Computed values

HSE06 on r2SCAN geometries predicts that silicon on the gallium sublattice at the Ga-core 30° Shockley partial dislocation in GaAs in F-43m (Burgers vector 1/6⟨112⟩, line along ⟨110⟩, glide plane (111), core structure: glide set, with its core atoms paired along the line, one defect per 16.0 Å of line) (remark: the same calculation in r2SCAN missed its lab check in Si; includes the potential of a charged line, which depends on the cell) has an Eb to the dislocation (q = +1, Eb > 0 attractive) of 0.67 eV. scalar-relativistic PBE0 predicts that an isolated neutral Al–Tc atom pair (lowest state found, classical two-body scattering using the repulsive portion of V(R), COM collision energy) (remark: not checked against measurements) has a σMT(E = 100 eV) of 3.65 Å², a σMT(E = 300 eV) of 2.18 Å², a σMT(E = 1000 eV) of 1.06 Å² and a σMT(E = 3000 eV) of 0.507 Å². LAK on r2SCAN geometries gives a Ga atom (bonded to 4 O; 3.03 Å from the defect) at interstitial H (charge -1; as H on metal; nearest metals Ga at 1.6 Å, In at 2.3 Å, Zn at 2.7 Å, Ga at 3.0 Å and Ga at 3.0 Å) in InGaZnO4 (amorphous, low density, 4.75 g/cm³) (remark: such values missed their lab check; a learned potential made the glass; usually not the lowest form at this charge; includes a lasting rearrangement of the glass) a nuclear quadrupole coupling constant C_Q of ⁷¹Ga of -5.8 MHz. r2SCAN+rVV10 predicts that an N atom (bonded to N and O, and to Ti of the surface) of intact adsorbed N2O on pristine TiN(100) (adsorbate coverage of 0.86 per nm²) (remark: at best metastable, as a reacted form is lower) has a d(N–N) of 1.20 angstrom, a N–O bond length of 1.32 angstrom, a length of the N-Ti bond to the substrate of 1.94 angstrom and a height above the topmost non-hydrogen atom of the adsorbate-free surface of 1.8 angstrom. rev-vdW-DF2 gives substitutional Cl at the Co site 0.2 Å below the Al/Co-terminated CoAl(110) surface (Cl moves off-site on relaxation) a height of Cl relative to the top atomic plane of the clean surface of 1.57 angstrom, an off-site relaxation distance of chlorine of 2.30 angstrom, a shortest d(Cl–Co) of 2.29 angstrom, a shortest d(Cl–Al) of 2.34 angstrom, a net charge on chlorine (Bader partitioning) of -0.73 e and a max. host atom displacement of 0.12 angstrom. RPBE + Boltzmann transport predicts that Pd5AgP in P4/mmm (remark: the same calculation in r2SCAN missed its lab check) has a ρa(295 K), phonon-limited of 10.3 uOhm cm, an electron-phonon resistivity at 295 K along [001] of 13.2 uOhm cm and a directionally averaged electron-phonon resistivity at 295 K of 11.1 uOhm cm. r2SCAN+rVV10 gives a C atom (in C8H8O2Ru; bonded to O and Ru) of reacted tricarbonyl(1,3-cyclohexadiene)ruthenium (split into C8H8O2Ru (on Mo and O) and CO (on Mo)) on Mo(110)-(2×1) with 0.5 ML of O in threefold hollow sites (adsorbate coverage of 0.89 per nm²) (remark: other products may be lower) a C–O bond length of 1.15 angstrom, a C–Ru bond length of 1.84 angstrom and a height above the topmost non-hydrogen atom of the adsorbate-free surface of 2.2 angstrom. transition-state theory on r2SCAN+rVV10 predicts that the reaction [C4H9S]* + Hf(MeCp)2Me(OMe) → Me* + [C4H9S]Hf(MeCp)2(OMe)* (Hf(MeCp)2Me(OMe) = methoxo(methyl)bis(methylcyclopentadienyl)hafnium) at a full inhibitor layer of butanethiol (bound by BuSH → C4H9S* + ½ H2; 6.1 per nm²) on bare Cu(111) (1.48 nm² cell, gas at 10 Pa) (remark: not checked against measurements; a higher saddle may lie on the way; a product has no bond to the surface, and might desorb; a surface atom is drawn up, over an unknown barrier; an inhibitor lifts off the surface, over an unknown barrier; from a constrained structure, not a true saddle; includes a rearrangement of the surface; the product can fall back, so it assumes a further step that takes 1 s; the top may be a constrained point on the way into the layer; with estimated vibrations) has a log10 of the site-normalised net rate (s⁻¹) at 150 °C, parallel reactions not considered of -31.5, a log10 of the site-normalised net rate (s⁻¹) at 250 °C, parallel reactions not considered of -28.4 and a log10 of the site-normalised net rate (s⁻¹) at 350 °C, parallel reactions not considered of -26.3. r2SCAN-D4//PBE0-D3(BJ) gives the gas-phase reaction Mo(CH2CHCHCH2)3 → Mo(CH2CHCHCH2)2 + CH2CHCHCH2 (remark: not checked against measurements; a ground state's spin is unsure) a heat of reaction, ΔH, at 298 K of 157.7 kJ mol⁻¹. RPBE//rev-vdW-DF2 predicts that Cl loss from SiBr2Cl* to give SiBr2* and Cl* on the Si-terminated (210) facet of TiSi (axis convention b < c < a) (remark: not checked against measurements) has a surface reaction energy ΔE, each adsorbate in its own cell of -0.09 eV. HISS predicts that near-interfacial V_O defect containing 2 added Cl atoms, a-Al2O3 on a-InGaZnO4 (within non-crystalline Al2O3, 0.6 Å from interface no. 1) (remark: one site in one model; the same calculation in HSE06 missed its lab check) has a (+2/0) charge transition level above the a-InGaZnO4 VBM of 1.49 eV. DFT (r2SCAN) predicts that an In atom (neighbours O at 2.08, 2.15, 2.16, 2.22 and 2.25 Å; nearest metal In at 3.00 Å; 2.14 Å from the defect) at an O vacancy (charge +1; the missing O was bonded to 3 In; nearest metals In at 2.1 Å, In at 2.1 Å, In at 2.5 Å, Zn at 2.9 Å and In at 3.3 Å) in amorphous oxide with a metal composition of In:Ga:Zn = 4:2:3 (remark: not checked against measurements; a learned potential made the glass; it may ionize in a larger cell; this method's Ga and In couplings were 30 to 70% too small in two measured radicals; the isotropic part lacks core polarization; this form is never the stable one in HSE06) has an A_iso(¹¹⁵In) of 1003 MHz, a principal hyperfine parameter Aii of ¹¹⁵In (smallest in magnitude) of 963 MHz, a ¹¹⁵In HFCC (intermediate-magnitude principal component) of 967 MHz and a ¹¹⁵In hyperfine interaction along the principal axis of strongest coupling of 1078 MHz.